Relaxed structures from a DFT study of interstitial F near the interface of amorphous Al2O3 on amorphous InGaZnO4

They can include metastable forms and reference structures, such as a clean host or a free molecule. Learned potentials proposed many of the starting structures, and made any amorphous part.

A periodic cell (Al52FGa20In20O158Zn20, charge +1), relaxed in r2SCAN:
271
Lattice="11 0 0 0 11 0 0 0 25.6374" pbc="T T T"
O 7.568 9.469 0.238
O 0.264 9.896 0.227
Ga 8.274 3.724 0.289
In 2.559 3.946 0.496
Zn 6.876 0.228 0.645
Zn 3.53 0.529 0.669
O 5.7 7.173 0.661
Ga 5.682 5.287 1.09
O 8.963 5.297 1.07
In 10.944 6.12 1.14
In 3.572 7.509 1.075
O 1.381 7.698 1.113
In 9.404 9.075 1.085
O 5.834 3.214 1.176
O 3.827 5.384 1.317
O 3.066 2.192 1.631
O 9.057 2.673 1.625
Zn 10.972 2.869 1.63
O 3.346 9.784 1.575
O 0.373 0.946 1.738
Zn 1.467 9.621 1.824
O 0.916 4.455 2.168
O 5.795 0.275 2.312
O 9.665 7.494 2.54
Ga 5.821 2.091 2.573
O 8.833 10.534 2.565
O 6.412 5.542 2.876
Zn 8.458 5.764 2.937
Ga 10.41 0.275 3.146
O 4.346 7.696 3.092
Ga 2.877 2.006 3.432
Zn 8.871 2.819 3.546
O 0.442 9.691 3.504
In 4.329 9.879 3.454
O 1.116 6.702 3.702
O 7.165 2.035 3.848
O 4.626 2.669 3.897
Zn 5.032 4.675 4.004
Ga 1.364 4.855 3.957
Ga 10.772 7.936 3.969
O 2.938 0.334 4.139
O 9.342 4.523 4.248
In 7.473 10.899 4.246
O 1.658 2.989 4.346
Zn 2.931 7.108 4.287
In 6.084 7.33 4.315
O 10.108 1.433 4.545
O 6.078 9.398 4.456
O 3.238 5.171 4.556
Zn 1.649 10.15 5.033
O 7.961 6.904 5.065
O 3.026 8.818 5.145
Ga 5.76 2.38 5.513
Zn 0.136 2.886 5.638
O 6.211 4.2 5.569
O 8.814 10.079 5.668
O 10.702 8.082 5.768
O 0.86 4.87 5.881
O 6.679 0.898 6.029
In 8.318 4.988 5.976
O 5.092 6.801 6.136
In 2.814 4.018 6.349
O 4.165 2.297 6.57
In 9.836 0.504 6.737
Zn 0.352 6.508 6.737
In 8.747 8.218 6.695
O 0.904 10.711 6.742
In 3.942 8.289 6.959
Zn 2.768 0.891 7.088
O 1.523 2.497 7.15
O 9.741 2.62 7.077
O 4.206 10.391 7.338
Zn 5.675 5.376 7.382
O 9.467 6.241 7.397
O 1.82 7.637 7.619
O 7.464 4.451 7.831
O 7.052 8.777 7.848
In 6.452 10.812 7.759
Ga 0.86 9.237 7.888
O 4.008 4.492 8.011
O 8.479 0.404 8.397
Ga 4.423 2.7 8.516
O 10.17 8.896 8.541
O 6.083 1.881 8.649
In 8.095 2.569 8.569
In 0.271 3.045 8.747
Zn 8.567 5.563 9.043
O 3.33 1.185 9.129
O 4.227 8.318 9.088
Ga 3.903 10.227 9.225
O 5.957 6.101 9.284
O 1.988 9.754 9.34
O 10.961 1.068 9.392
Zn 2.301 7.633 9.606
O 9.517 3.875 9.662
In 6.336 8.148 9.711
O 5.693 10.408 9.882
Zn 1.636 0.51 10.074
O 1.64 3.848 10.073
Ga 10.029 7.972 10.166
O 8.371 7.08 10.285
In 9.401 0.219 10.443
O 4.564 3.404 10.363
Ga 4.737 5.264 10.353
O 0.555 7.009 10.471
Zn 6.07 1.348 10.581
O 7.987 1.771 10.664
O 3.223 6.375 10.766
Ga 2.919 2.944 11.144
O 9.819 9.402 11.391
In 1.32 5.374 11.59
O 2.135 1.392 11.685
In 9.264 3.12 11.704
O 3.343 9.283 11.829
O 5.436 5.912 12.037
Zn 7.574 6.322 12.046
Ga 4.234 7.489 12
O 5.905 8.461 11.982
O 5.073 1.191 12.198
Zn 4.975 10.286 12.339
O 10.126 1.208 12.406
O 2.885 4.203 12.478
O 10.823 4.237 12.482
O 7.978 4.53 12.451
Ga 0.898 1.251 13.014
Ga 9.829 8.903 13.208
O 8.305 7.77 13.271
Ga 2.216 9.015 13.309
Zn 4.349 4.9 13.433
O 3.236 7.325 13.523
O 0.504 8.056 13.521
Ga 5.824 1.944 13.658
O 7.665 2.07 13.709
Ga 6.704 8.471 13.824
O 1.381 10.671 13.811
O 5.777 3.749 14.004
O 6.233 10.222 14.045
Al 7.629 3.956 14.093
O 0.752 2.473 14.343
Al 10.957 4.131 14.281
O 1.326 5.341 14.335
F 9.915 5.837 14.413
O 9.525 9.999 14.647
In 9.229 1.135 14.798
O 9.29 3.495 14.89
Al 0.611 6.908 14.919
O 7.399 5.514 15.048
O 3.115 9.3 15.029
O 5.688 7.612 15.195
O 4.099 5.719 15.293
Al 3.683 7.585 15.339
O 5.235 1.425 15.372
Al 1.901 10.471 15.549
Al 6.159 10.941 15.665
O 2.967 3.396 15.768
Al 5.788 5.713 15.837
Al 8.8 6.444 15.845
Al 2.431 5.098 15.873
O 2.037 6.99 15.989
Al 1.322 2.492 16.093
O 10.361 7.382 16.08
O 7.793 0.32 16.243
O 0.425 4.147 16.244
O 8.127 8.194 16.191
O 2.232 1.002 16.252
Al 9.799 9.067 16.27
Al 4.513 2.773 16.37
O 0.483 9.785 16.364
O 10.463 1.785 16.571
Al 9.684 3.482 16.742
O 5.671 4.101 16.741
O 5.541 9.748 16.773
Al 6.507 8.191 16.909
O 8.875 5.136 17.145
O 7.975 2.813 17.303
O 4.026 7.709 17.275
O 6.539 6.375 17.398
Al 7.205 4.38 17.589
O 2.449 5.188 17.711
O 2.759 10.202 17.725
Al 7.836 1.149 17.805
O 4.255 1.961 17.907
Al 4.217 9.341 17.851
O 1.493 2.543 18.049
Al 1.024 9.628 18.034
Al 2.626 1.063 18.122
Al 2.651 6.892 18.114
O 10.074 9.126 18.396
O 10.244 3.485 18.549
Al 1.1 4.294 18.516
O 1.32 7.986 18.539
O 6.422 0.521 18.652
Al 10.839 1.766 18.652
O 6.753 8.516 18.691
O 0.828 0.188 18.844
O 9.261 0.815 18.789
O 0.075 5.742 18.856
Al 7.156 6.787 19.125
Al 10.64 7.448 19.145
Al 9.396 5.042 19.181
O 7.425 4.77 19.315
O 8.909 6.844 19.302
Al 5.08 1.54 19.455
O 4.543 9.365 19.634
Al 9.44 10.281 19.628
O 3.401 6.749 19.797
Al 6.36 9.968 19.794
O 3.31 0.923 19.88
O 1.833 4.228 20.248
O 5.902 6.404 20.341
O 5.954 2.82 20.438
O 0.407 1.891 20.461
O 7.969 10.17 20.518
Al 0.95 0.179 20.713
Al 4.781 7.766 20.684
Al 6.112 4.639 20.768
O 2.078 9.762 20.841
O 5.535 0.375 20.884
O 9.705 4.722 20.921
Al 2.91 5.478 20.91
O 0.065 7.484 20.91
Al 3.752 10.518 20.928
O 10.441 10.287 21.044
Al 1.283 3.013 21.426
O 6.151 8.785 21.45
O 4.312 4.591 21.59
Al 1.65 8.182 21.727
Al 6.553 1.674 21.807
Al 10.995 5.769 21.765
O 1.759 6.282 22.014
O 3.574 8.156 21.987
Al 7.548 9.607 22.138
O 8.228 2.331 22.23
O 7.149 4.854 22.287
Al 8.82 4.167 22.371
O 0.966 0.426 22.53
O 2.655 2.453 22.479
O 0.416 3.99 22.594
O 3.834 10.916 22.751
Al 4.097 3.395 22.896
Al 10.574 10.211 22.855
O 6.957 0.103 23.01
O 9.025 9.069 22.983
O 5.576 2.43 23.11
O 9.763 5.96 23.058
O 0.727 8.809 23.242
Al 2.434 0.849 23.295
O 4.995 6.4 23.635
Al 4.131 7.879 23.619
Al 6.56 5.744 23.712
Al 5.317 10.811 23.729
Al 8.667 1.694 23.848
Al 9.253 7.462 23.767
O 9.964 0.507 24.169
O 9.289 3.534 24.17
O 7.558 7.152 24.195
O 5.347 9.103 24.241
Al 0.083 3.914 24.297
O 4.024 3.481 24.672
O 2.811 8.034 24.747
O 2.123 0.532 24.96
Al 5.682 2.655 25.006
Al 1.028 8.376 24.996
O 6.675 4.588 25.093
O 5.167 0.811 25.202
O 7.482 1.949 25.171
O 0.982 5.128 25.184
O 10.243 7.654 25.232
Al 6.548 8.214 25.208
O 0.535 2.557 25.329
Al 0.413 0.727 25.494

A periodic cell (Al52FGa20In20O158Zn20, charge -1), relaxed in r2SCAN:
271
Lattice="11 0 0 0 11 0 0 0 25.6374" pbc="T T T"
O 7.571 9.478 0.242
O 0.272 9.904 0.233
Ga 8.276 3.736 0.288
In 2.563 3.944 0.486
Zn 6.849 0.24 0.575
Zn 3.582 0.517 0.669
O 5.711 7.181 0.657
Ga 5.688 5.296 1.086
O 8.964 5.316 1.052
In 10.944 6.123 1.135
In 3.581 7.514 1.07
O 1.383 7.694 1.105
In 9.407 9.077 1.098
O 5.854 3.228 1.167
O 3.831 5.39 1.308
O 3.35 9.753 1.549
O 3.075 2.196 1.608
O 9.041 2.655 1.6
Zn 10.95 2.87 1.623
O 0.398 0.954 1.729
Zn 1.479 9.615 1.821
O 5.641 0.304 2.143
O 0.905 4.447 2.173
Ga 5.821 2.071 2.545
O 9.688 7.489 2.552
O 8.877 10.489 2.628
O 6.42 5.556 2.874
Zn 8.465 5.751 2.917
Ga 10.454 0.281 3.143
O 4.38 7.711 3.094
Ga 2.898 1.989 3.406
In 4.402 9.891 3.4
Zn 8.843 2.808 3.521
O 0.481 9.688 3.515
O 1.153 6.698 3.701
O 7.161 1.936 3.815
O 4.641 2.655 3.879
Ga 1.377 4.842 3.949
Zn 5.057 4.669 4.018
Ga 10.809 7.928 3.975
O 2.974 0.305 4.087
O 9.293 4.516 4.24
O 1.696 2.962 4.35
Zn 2.97 7.105 4.299
In 6.118 7.353 4.313
O 6.186 9.433 4.364
In 7.64 10.902 4.395
O 10.092 1.468 4.48
O 3.25 5.159 4.545
Zn 1.716 10.127 5.02
O 7.98 6.932 5.098
O 3.09 8.803 5.18
Ga 5.763 2.338 5.498
O 6.233 4.145 5.54
Zn 0.106 2.808 5.617
O 0.835 4.813 5.843
O 10.748 8.052 5.777
O 8.939 10.121 5.842
In 8.288 4.991 5.976
O 6.697 0.883 6.071
O 5.14 6.785 6.132
In 2.798 3.938 6.291
O 4.157 2.227 6.54
Zn 0.362 6.446 6.72
In 8.793 8.201 6.741
O 1.011 10.645 6.764
In 3.986 8.249 6.991
In 9.973 0.434 7.066
Zn 2.781 0.838 7.115
O 1.497 2.45 7.141
O 9.736 2.557 7.11
Zn 5.661 5.361 7.421
O 9.488 6.216 7.402
O 4.241 10.35 7.391
O 1.863 7.538 7.629
O 7.456 4.453 7.834
In 6.435 10.795 7.807
O 3.983 4.451 7.933
O 7.061 8.756 7.868
Ga 0.926 9.137 7.869
O 8.419 0.364 8.513
Ga 4.412 2.69 8.484
O 10.222 8.869 8.536
O 6.067 1.869 8.636
In 8.071 2.571 8.567
In 0.283 3.059 8.756
O 3.319 1.174 9.123
Zn 8.585 5.551 9.052
O 4.248 8.274 9.113
O 10.919 0.989 9.242
O 5.954 6.064 9.331
O 1.999 9.704 9.344
Ga 3.903 10.172 9.285
O 9.519 3.857 9.65
Zn 2.308 7.541 9.627
In 6.354 8.109 9.731
O 5.68 10.406 9.939
Zn 1.598 0.482 10.008
O 1.638 3.857 10.08
Ga 10.066 7.959 10.19
O 4.58 3.387 10.326
O 8.394 7.079 10.291
In 9.374 0.247 10.493
Ga 4.778 5.239 10.459
O 0.571 6.975 10.523
Zn 6.037 1.402 10.587
O 7.952 1.816 10.677
O 3.248 6.347 10.822
Ga 2.922 2.917 11.104
O 9.819 9.407 11.387
O 2.093 1.368 11.61
In 9.242 3.147 11.703
In 1.379 5.362 11.745
O 3.38 9.305 11.804
Ga 4.258 7.492 12.026
O 5.937 8.455 11.998
O 5.453 5.917 12.108
Zn 7.591 6.341 12.082
O 5.066 1.205 12.217
O 10.151 1.214 12.308
Zn 5.028 10.292 12.295
O 2.937 4.101 12.476
O 10.823 4.189 12.471
O 7.955 4.54 12.457
Ga 0.9 1.27 12.982
Ga 9.841 8.939 13.215
O 8.322 7.796 13.293
Ga 2.25 9.052 13.294
Zn 4.336 4.848 13.478
O 3.237 7.369 13.524
O 0.514 8.106 13.498
Ga 5.839 1.933 13.678
O 7.686 2.061 13.71
O 1.4 10.699 13.794
Ga 6.714 8.483 13.853
O 5.788 3.727 14.048
Al 7.623 3.967 14.098
O 6.248 10.237 14.057
O 1.315 5.397 14.201
O 0.709 2.452 14.336
Al 10.961 4.149 14.268
F 9.891 5.835 14.383
O 9.527 10.044 14.646
In 9.241 1.176 14.861
O 9.283 3.509 14.897
Al 0.614 6.927 14.867
O 7.383 5.538 15.04
O 3.114 9.323 15.039
O 5.681 7.628 15.206
O 4.083 5.73 15.294
Al 3.655 7.59 15.339
O 5.236 1.429 15.391
Al 1.898 10.495 15.541
O 2.955 3.414 15.74
Al 6.162 10.951 15.681
Al 5.771 5.731 15.84
Al 8.797 6.466 15.815
Al 2.371 5.112 15.85
O 2.011 6.982 15.963
O 10.349 7.416 16.009
Al 1.305 2.51 16.086
O 2.226 1.023 16.248
O 0.443 4.188 16.179
O 8.118 8.221 16.184
O 7.794 0.332 16.267
Al 9.799 9.089 16.268
Al 4.503 2.804 16.36
O 0.481 9.811 16.356
O 10.474 1.811 16.601
Al 9.713 3.525 16.74
O 5.668 4.123 16.752
O 5.534 9.757 16.78
Al 6.503 8.203 16.912
O 8.877 5.165 17.121
O 7.981 2.837 17.298
O 3.999 7.72 17.271
O 6.536 6.394 17.397
Al 7.215 4.406 17.58
O 2.454 5.196 17.701
O 2.754 10.229 17.727
Al 7.834 1.182 17.819
Al 4.199 9.349 17.843
O 4.247 1.992 17.903
O 1.494 2.573 18.041
Al 1.017 9.648 18.028
Al 2.619 1.09 18.114
Al 2.632 6.895 18.119
O 10.07 9.153 18.384
O 10.251 3.519 18.538
Al 1.111 4.325 18.531
O 1.317 8.014 18.53
O 6.412 0.542 18.645
Al 10.832 1.792 18.631
O 6.747 8.532 18.69
O 0.816 0.208 18.839
O 9.249 0.848 18.809
O 0.085 5.77 18.831
Al 7.169 6.805 19.123
Al 9.42 5.079 19.176
Al 10.654 7.465 19.174
O 7.434 4.791 19.308
O 8.912 6.869 19.29
Al 5.073 1.56 19.449
O 4.536 9.38 19.626
Al 9.443 10.305 19.622
O 3.393 6.767 19.802
Al 6.352 9.986 19.786
O 3.308 0.94 19.872
O 1.842 4.247 20.257
O 5.91 6.424 20.336
O 0.41 1.915 20.45
O 5.966 2.838 20.422
O 7.965 10.176 20.501
Al 0.938 0.204 20.709
Al 4.774 7.776 20.673
Al 6.123 4.66 20.757
O 2.06 9.78 20.836
O 5.533 0.396 20.877
O 9.728 4.755 20.913
Al 2.903 5.505 20.929
O 0.058 7.522 20.924
Al 3.733 10.524 20.912
O 10.423 10.336 21.05
Al 1.276 3.033 21.422
O 6.146 8.804 21.447
O 4.324 4.611 21.578
Al 0.004 5.829 21.747
Al 1.63 8.176 21.711
Al 6.566 1.697 21.792
O 3.573 8.183 21.977
O 1.773 6.282 22.058
Al 7.554 9.618 22.121
O 8.244 2.352 22.223
O 7.169 4.874 22.276
Al 8.856 4.206 22.361
O 0.968 0.449 22.531
O 2.659 2.473 22.476
O 0.395 3.978 22.598
O 3.825 10.927 22.728
Al 10.579 10.227 22.85
Al 4.102 3.419 22.88
O 6.961 0.114 22.988
O 9.024 9.083 22.981
O 5.589 2.47 23.084
O 9.776 5.967 23.068
O 0.728 8.83 23.249
Al 2.439 0.868 23.292
O 5.007 6.42 23.625
Al 4.126 7.888 23.605
Al 6.567 5.759 23.698
Al 5.316 10.813 23.683
Al 8.686 1.722 23.841
Al 9.263 7.475 23.76
O 9.971 0.522 24.172
O 9.293 3.546 24.18
O 7.565 7.167 24.187
O 5.347 9.116 24.234
Al 0.086 3.924 24.297
O 4.033 3.506 24.657
O 2.815 8.04 24.743
O 2.144 0.541 24.96
Al 5.691 2.677 24.978
Al 1.032 8.386 24.991
O 5.157 0.839 25.129
O 7.477 1.955 25.144
O 6.678 4.6 25.078
O 0.988 5.132 25.19
O 10.241 7.67 25.235
Al 6.55 8.223 25.198
O 0.547 2.566 25.327
Al 0.434 0.733 25.492

A periodic cell (Al52FGa20In20O158Zn20, net moment 1 μB), relaxed in r2SCAN:
271
Lattice="11 0 0 0 11 0 0 0 25.6374" pbc="T T T"
O 7.562 9.478 0.214
O 0.273 9.909 0.227
Ga 8.293 3.753 0.305
In 2.562 3.942 0.487
Zn 6.918 0.25 0.64
Zn 3.532 0.537 0.659
O 5.708 7.192 0.679
In 9.4 9.078 1.046
Ga 5.682 5.299 1.076
O 8.961 5.322 1.111
In 3.569 7.509 1.061
O 1.379 7.71 1.122
O 5.819 3.216 1.166
In 10.94 6.134 1.167
O 3.826 5.385 1.301
O 3.062 2.192 1.637
O 9.065 2.655 1.603
Zn 10.971 2.88 1.62
O 3.337 9.804 1.575
O 0.396 0.958 1.73
Zn 1.457 9.63 1.831
O 0.917 4.45 2.186
O 5.825 0.269 2.332
O 9.636 7.537 2.542
O 8.809 10.577 2.474
Ga 5.801 2.1 2.562
O 6.38 5.534 2.872
Zn 8.443 5.798 2.973
Ga 10.38 0.286 3.094
O 4.278 7.688 3.084
Ga 2.835 2.003 3.433
Zn 8.851 2.857 3.507
O 0.413 9.713 3.508
In 4.274 9.862 3.467
O 1.04 6.699 3.707
O 7.157 2.065 3.82
O 4.593 2.654 3.886
Zn 4.988 4.662 3.983
Ga 1.328 4.854 3.973
Ga 10.73 7.972 3.978
O 2.899 0.33 4.137
In 7.381 10.889 4.114
O 9.342 4.523 4.276
Zn 2.86 7.105 4.266
In 6.012 7.295 4.292
O 1.644 2.985 4.394
O 6.025 9.36 4.443
O 10.111 1.448 4.498
O 3.201 5.173 4.554
O 7.91 6.854 5.006
O 2.953 8.805 5.149
Zn 1.612 10.172 5.057
Ga 5.71 2.38 5.496
O 6.163 4.191 5.55
O 8.759 10.029 5.482
Zn 0.113 2.946 5.686
O 10.641 8.094 5.785
O 6.582 0.847 5.928
O 0.843 4.89 5.899
In 8.264 4.95 5.985
O 5.057 6.804 6.139
In 2.79 4.012 6.358
In 9.764 0.517 6.487
O 4.131 2.282 6.581
In 8.648 8.193 6.582
Zn 0.275 6.508 6.752
O 0.821 10.715 6.755
In 3.858 8.259 6.955
Zn 2.715 0.911 7.148
O 9.719 2.604 7.052
O 1.489 2.524 7.224
O 4.123 10.372 7.329
Zn 5.64 5.367 7.386
O 9.39 6.266 7.408
O 1.721 7.646 7.656
In 6.355 10.778 7.656
O 7.427 4.394 7.826
O 7.04 8.767 7.805
Ga 0.805 9.267 7.939
O 3.979 4.481 8.006
O 8.444 0.361 8.147
In 8.088 2.506 8.531
Ga 4.431 2.693 8.523
O 6.078 1.828 8.625
O 10.142 9.006 8.732
In 0.241 3.029 8.847
Zn 8.521 5.495 9.063
O 4.185 8.285 9.062
O 3.326 1.171 9.157
Ga 3.869 10.19 9.232
O 5.959 6.089 9.28
O 1.96 9.751 9.366
O 10.942 1.091 9.573
Zn 2.271 7.564 9.623
O 9.419 3.755 9.711
In 6.312 8.127 9.673
O 5.7 10.34 9.787
In 9.371 10.858 10.004
Zn 1.633 0.478 10.164
O 1.582 3.846 10.204
O 4.581 3.406 10.335
O 8.367 7.032 10.296
Ga 10.046 7.868 10.267
Ga 4.761 5.26 10.391
Zn 6.111 1.189 10.536
O 0.569 6.915 10.535
O 8.055 1.44 10.574
O 3.263 6.378 10.806
Ga 2.95 2.93 11.155
O 9.804 9.359 11.402
O 2.177 1.379 11.732
In 9.18 2.764 11.746
In 1.388 5.376 11.807
O 3.361 9.329 11.822
O 5.518 5.923 12.041
Ga 4.271 7.516 11.995
O 5.92 8.493 11.977
Zn 7.572 6.328 12.057
O 5.136 1.188 12.169
O 8.193 4.541 12.447
Zn 4.954 10.301 12.427
O 2.984 4.144 12.495
O 10.617 4.163 12.463
O 10.162 1.131 12.707
Ga 0.97 1.256 13.093
Ga 9.829 8.956 13.225
O 8.316 7.781 13.281
Ga 2.258 9.045 13.329
Zn 4.391 4.907 13.463
O 3.283 7.352 13.509
O 0.521 8.124 13.481
Ga 5.894 1.973 13.611
O 7.749 2.106 13.596
Ga 6.715 8.479 13.825
O 5.893 3.782 13.91
O 1.477 10.693 13.882
O 1.259 5.421 14.045
Al 7.712 3.984 14.109
O 6.245 10.233 14.054
O 0.857 2.581 14.315
Al 10.948 4.162 14.299
F 9.884 5.832 14.383
O 9.536 9.985 14.698
In 9.311 1.131 14.789
Al 0.618 6.924 14.824
O 9.31 3.498 14.93
O 7.426 5.545 15.03
O 3.175 9.293 15.051
O 5.72 7.626 15.21
O 5.283 1.472 15.327
O 4.129 5.721 15.296
Al 3.686 7.566 15.334
Al 1.988 10.472 15.622
Al 6.177 10.971 15.666
O 3.009 3.438 15.764
Al 5.818 5.74 15.839
Al 8.828 6.469 15.842
Al 2.407 5.115 15.901
O 2.031 6.933 15.884
O 10.393 7.39 16.014
Al 1.361 2.54 16.082
O 7.808 0.385 16.213
O 2.278 1.048 16.25
O 0.508 4.251 16.157
O 8.167 8.201 16.227
Al 9.854 9.061 16.286
Al 4.543 2.798 16.361
O 0.53 9.791 16.376
O 10.544 1.834 16.564
O 5.73 4.106 16.702
Al 9.741 3.515 16.754
O 5.569 9.764 16.775
Al 6.544 8.208 16.915
O 8.905 5.16 17.131
O 8.026 2.837 17.324
O 4.007 7.708 17.278
O 6.558 6.387 17.402
Al 7.246 4.398 17.59
O 2.492 5.213 17.736
O 2.787 10.224 17.679
Al 7.873 1.173 17.798
Al 4.234 9.342 17.84
O 4.303 1.98 17.894
O 1.54 2.593 18.043
Al 1.051 9.637 18.049
Al 2.656 1.099 18.115
Al 2.693 6.891 18.2
O 10.117 9.139 18.401
O 10.294 3.517 18.534
O 1.363 8.002 18.548
O 6.459 0.536 18.643
Al 10.88 1.788 18.62
Al 1.148 4.331 18.564
O 6.77 8.529 18.694
O 0.878 0.215 18.832
O 9.301 0.822 18.767
O 0.112 5.767 18.85
Al 7.194 6.8 19.132
Al 9.447 5.074 19.185
Al 10.684 7.458 19.189
O 7.454 4.787 19.315
O 8.938 6.864 19.298
Al 5.117 1.552 19.45
O 4.558 9.374 19.625
Al 9.463 10.297 19.622
Al 6.38 9.982 19.789
O 3.352 0.935 19.86
O 3.432 6.756 19.852
O 1.866 4.253 20.286
O 0.436 1.916 20.441
O 5.987 2.832 20.441
O 5.939 6.421 20.351
O 7.99 10.185 20.51
Al 0.962 0.206 20.707
Al 4.81 7.778 20.698
Al 6.147 4.655 20.771
O 2.09 9.788 20.843
O 5.563 0.387 20.876
O 9.749 4.746 20.92
O 0.087 7.518 20.936
Al 3.767 10.527 20.921
Al 2.93 5.499 20.98
O 10.451 10.33 21.042
Al 1.285 3.03 21.436
O 6.173 8.804 21.451
O 4.353 4.604 21.609
Al 1.652 8.181 21.726
Al 6.584 1.686 21.809
Al 0.026 5.826 21.758
O 3.594 8.193 21.989
O 1.793 6.285 22.091
Al 7.571 9.626 22.132
O 8.257 2.353 22.242
O 7.182 4.867 22.294
Al 8.874 4.209 22.372
O 0.975 0.458 22.527
O 2.672 2.469 22.475
O 0.406 3.977 22.612
O 3.853 10.941 22.744
Al 10.594 10.23 22.846
Al 4.119 3.397 22.893
O 6.972 0.113 23.008
O 9.043 9.085 22.983
O 5.596 2.431 23.113
O 9.783 5.962 23.068
Al 2.449 0.865 23.285
O 0.747 8.841 23.252
Al 4.131 7.891 23.617
Al 6.576 5.755 23.71
O 5.017 6.425 23.652
Al 5.332 10.822 23.727
Al 9.268 7.471 23.755
Al 8.692 1.728 23.86
O 9.982 0.53 24.177
O 9.302 3.555 24.202
O 7.573 7.164 24.194
O 5.343 9.116 24.241
Al 0.093 3.937 24.31
O 4.036 3.481 24.669
O 2.816 8.043 24.753
O 2.135 0.541 24.949
Al 5.694 2.653 25.004
Al 1.033 8.388 24.994
O 6.689 4.607 25.104
O 5.179 0.813 25.211
O 7.488 1.958 25.169
O 0.982 5.146 25.213
O 10.252 7.661 25.227
Al 6.542 8.217 25.197
O 0.567 2.576 25.332
Al 0.427 0.74 25.485
